DFT results

Ge2SbAlTe5 [P3m1] / rev-vdW-DF2 / enthalpy of formation: -0.18 eV/atom
InBNSb [P3m1] / PBE+D4 / enthalpy of formation: 0.12 eV/atom
Bi2 O6 Ru1 Ti1 [R3] / DFT-LDA (remark: doubtful: it includes the strain energy of another functional's geometry) / enthalpy of formation: -1.93 eV/atom
In2CuSn [P3m1] / SevenNet-l3i5 (machine-learned potential) (remark: doubtful: it relaxed to a cell whose proportions differ from the given one's by over 8%) / enthalpy of formation: 0.10 eV/atom
Co1 Hf1 Si2 [Immm] / GGA-PBE / enthalpy of formation: -0.72 eV/atom
As3 Ga2 In2 Sb1 [Cm] / GGA-PBE / enthalpy of formation: -0.22 eV/atom
Ag1 Co1 [P6̄m2] / GGA-PBE (remark: doubtful: it includes the strain energy of another functional's geometry) / enthalpy of formation: 0.46 eV/atom
As4 In5 P1 [R3m] / GGA-PBE (remark: doubtful: it includes the strain energy of another functional's geometry) / enthalpy of formation: -0.22 eV/atom